Computed values

Within r2SCAN+rVV10, Ba2SnBi2 in Cmc21 is found to have an electron mass (along a) of 0.14 m_e, an electron mass (along c) of 0.62 m_e and an electron mass (along b) of 5.4 m_e.

Ba2(O2)F2 in C2/m was studied in r²SCAN, where its electron mass (at 13° from [101]) equals 0.74 m_e, its electron mass (along b) equals 0.75 m_e and its electron mass (at 6° from [10−1]) equals 1.8 m_e.

Rb3Pm2HoSe6 in C2/m was studied in r2SCAN+rVV10, where its electron mass (along b) equals 0.47 m_e, its electron mass (along a) equals 0.47 m_e and its electron mass (normal to the ab plane) equals 0.70 m_e.

Within r²SCAN, Sm₂Cu(SO₄)₂(TeO₃)₂ in P-1 is found to have an electron mass (at 14° from the normal to the bc plane) of 40 m_e.

alpha-Zn2V2O7 in C2/c was studied in r²SCAN, where its electron mass (at 16° from the normal to the bc plane) equals 1.9 m_e, its electron mass (at 16° from c) equals 2.3 m_e and its electron mass (along b) equals 18 m_e.

the calcium gadolinium oxide CaGd₂O₄ in Pnma was studied in r²SCAN, where its electron mass (along b) equals 1.1 m_e, its electron mass (along c) equals 1.2 m_e and its electron mass (along a) equals 1.5 m_e.

CsVP₂S₇ in C2 was studied in r²SCAN, where its electron mass (at 4° from a) equals 4.1 m_e and its electron mass (along b) equals 21 m_e.

Within r²SCAN, DyErCu₂O₂Se₂ in P4mm is found to have an electron mass (in the ab plane) of 0.23 m_e and an electron mass (along c) of 0.39 m_e.